Q: What does r2SCAN+rVV10 give for the band of the O-H stretch of weakly hydrogen-bonded OH bonded to two Al and Mo (one mode per cell) at the reacting site before the step O-H* + (O)2MoF4* → (O)3MoF3* + HF (earlier: MoF6 binds at O-H and loses F as HF, then the grafted group loses F as HF to another O-H) on hydroxylated α-Al2O3(0001), with 15.3 bridging OH per nm² (1.4 nm² cell) (remark: such values missed their lab check in r2SCAN+rVV10; rough for a hydrogen-bonded group)?
A: The ν_anh (Morse estimate) is 3574 1/cm.

Q: What does r2SCAN+rVV10 give for the band of the O-H stretch of weakly hydrogen-bonded OH bonded to Si (the lower in wavenumber of 2 such; one mode per cell) at the reacting site after the step O-Ru(C5H5)* + HCOOH → O-Ru(O2CH)* + CpH (earlier: RuCp2 binds at O-H and loses Cp as CpH) on α-cristobalite SiO2(101) with 4.9 single silanols per nm² (1.6 nm² cell) (remark: such values missed their lab check in r2SCAN+rVV10; the product may have lower forms; rough for a hydrogen-bonded group)?
A: The ν_anh (Morse estimate) is 3496 1/cm.